DFT results

## CH3CHI adsorbed on Ru(0001) with a precoverage of 2.9 CH2CHCH2 nm⁻², slab area 1.02 × 10⁻¹⁴ cm² per cell
r2SCAN+rVV10//rev-vdW-DF2 results
remark: the same calculation in rev-vdW-DF2 missed its lab check on clean surfaces; an adsorbed state may be short-lived
formation energy referenced to gas-phase CH4, HI and H2: 0.85 eV
ΔΔE_ads vs. clean surface (positive = weaker binding): -1.08 eV

## atomic O adsorbed on Al/Co-terminated CoAl(110) precovered with 3.3 Al(CH3) per nm², slab area 0.91 × 10⁻¹⁴ cm² per cell
optB88-vdW//rev-vdW-DF2 results
remark: the same calculation in rev-vdW-DF2 missed its lab check on clean surfaces; the program warned about an electronic state
E_form using H2O gas and H2 gas as references: -0.97 eV
ΔΔE_ads vs. clean surface (positive = weaker binding): -0.05 eV

## interstitial H near the Al2O3/In-terminated InP(001) interface, 0.7 Å into the amorphous Al2O3 from interface 2, the lower cation-terminated (001) face of InP against Al2O3, bonded to 1 O at charge +1, bonded to 1 In at charge -1, Fermi level at the VBM of InP, against H2 molecules
HISS results
remark: one site in one model; includes a wider rearrangement of the stack; its depth differs with its charge; not checked against measurements
formation energy, charge state +1: -1.94 eV

## Al(CH3) adsorbed on Al-terminated Al3Ti(110) precovered with 5.7 Al(CH3) per nm², slab area 1.4 × 10⁻¹⁴ cm² per cell
RPBE//rev-vdW-DF2 results
remark: the same calculation in rev-vdW-DF2 missed its lab check on clean surfaces; the layer has a lower arrangement that the search missed; the search may have missed a lower arrangement of the layer
formation energy E_f with respect to solid aluminum and gaseous CH4 and H2: 0.84 eV
ΔΔE_ads vs. clean surface (positive = weaker binding): 0.59 eV

## AlH2 adsorbed on Al-terminated Al3Ta(110) precovered with 17.9 Ta per nm², slab area 1.4 × 10⁻¹⁴ cm² per cell
r2SCAN+rVV10//rev-vdW-DF2 results
remark: the same calculation in rev-vdW-DF2 missed its lab check on clean surfaces; an adsorbed state may be short-lived
reaction energy for formation from Al(s) and H2(g): -2.53 eV
ΔΔE_ads vs. clean surface (positive = weaker binding): -2.35 eV

## vacancy on the C site near the SiO2-on-4H-SiC(1-100) interface, 2.0 Å into the 4H-SiC from interface 1, at a site bonded to 4 Si, Fermi level at the VBM of 4H-SiC, against graphite
DFT (r2SCAN) results
remark: one site in one model; not checked against measurements
formation energy, charge state 0: 4.74 eV
formation energy, charge state -1: 7.18 eV
formation energy, charge state -2: 9.70 eV

## SiHI2* on Co/Si-terminated CoSi(100) with Si* preadsorbed at 13.7 nm⁻², slab area 1.17 × 10⁻¹⁴ cm² per cell
RPBE//rev-vdW-DF2 results
remark: the same calculation in rev-vdW-DF2 missed its lab check on clean surfaces
formation energy referenced to gas-phase HI, SiH4 and H2: -1.76 eV
ΔΔE_ads vs. clean surface (positive = weaker binding): 0.72 eV

## SiOC(CH3)(CHC(CH3)(O)) adsorbed on Co/Si-terminated CoSi2(110)
r2SCAN+rVV10//rev-vdW-DF2 results
remark: the same calculation in rev-vdW-DF2 missed its lab check
formation energy referenced to gas-phase CH4, H2O, SiH4 and H2: 3.95 eV

## Rh(CO) adsorbed on Al/Rh-terminated RhAl(110) precovered with 5.9 Al(CH3) per nm², 1.01 nm² cell
RPBE//rev-vdW-DF2 results
remark: the same calculation in rev-vdW-DF2 missed its lab check on clean surfaces
E_form using solid Rh and CH4, H2O and H2 gases as references: 0.27 eV
ΔΔE_ads vs. clean surface (positive = weaker binding): -1.53 eV

## molecular N2 trapped interstitially in an amorphous In/Ga/Zn oxide, In:Ga:Zn = 1:1:4, for EF at the CB minimum and a reservoir of N2 gas, at the edge of a void where it settles at charge 0 as undissociated N2, one N having zero metal coordination and its partner attached to Zn at 2.46 Å
hybrid DFT (HSE06) results
remark: a learned potential made the glass; not checked against measurements; without dispersion; one site in one model; includes a lasting rearrangement of the glass
formation energy of the defect in the 0 charge state: 1.50 eV

## P(CH3)2* on Al/Cu-terminated η2-CuAl(001), Miller indices in the b < c < a setting
r2SCAN+rVV10//rev-vdW-DF2 results
remark: the same calculation in rev-vdW-DF2 missed its lab check
formation energy referenced to gas-phase CH4, PH3 and H2: -0.54 eV

## Cl_O defect in a-In-Ga-Zn-O with a cation ratio of In:Ga:Zn = 3:2:1, O site, originally CN = 3 with r(O–Ga) = 1.86, 1.95 Å and r(O–In) = 2.15 Å, EC − EF = 0, w.r.t. ½Cl2 and ½O2
HISS results
remark: a learned potential made the glass; not checked against measurements; one site in one model; includes a lasting rearrangement of the glass
formation energy of the defect in the +1 charge state: 1.11 eV

## Pt(cyclo[CCHCHCHCH]) adsorbed on Pt(111)
r2SCAN+rVV10//rev-vdW-DF2 results
remark: the same calculation in rev-vdW-DF2 missed its lab check; an adsorbate's ring lies on the surface, and has nearly left its metal
formation energy E_f with respect to solid platinum and gaseous CH4 and H2: 6.12 eV

## interstitially incorporated O close to where an amorphous Al2O3 film meets bixbyite-phase In2O3(001), 2.7 Å into the amorphous Al2O3 from interface 2, bonded to 1 Al + 1 In + 1 O at charge +2, bonded to 3 Al at charge -2, Fermi level at the VBM of bixbyite In2O3, against O2 molecules
DFT (r2SCAN) results
remark: one site in one model; not checked against measurements
formation energy, charge state 0: 0.76 eV

## CH2CH2OH on the hfac-covered Ir(111) surface (1.9 hfac nm⁻²), 1.61 nm² cell, hfac: hexafluoroacetylacetonate
optB88-vdW//rev-vdW-DF2 results
remark: the same calculation in rev-vdW-DF2 missed its lab check on clean surfaces
formation energy referenced to gas-phase CH4, H2O and H2: 1.04 eV

## V_Ga near the SiO2/GaN interface on the polar faces of GaN, 3.9 Å into the GaN from interface 2, the N face, (000-1), of GaN against SiO2, at a site bonded to 4 N, Fermi level at the VBM of GaN, against α-Ga
HISS results
remark: one site in one model; not converged with the cell's size; an unsure charge correction; a hybrid's energy for a metal is a doubtful reference; not checked against measurements
formation energy, charge state -3: 14.23 eV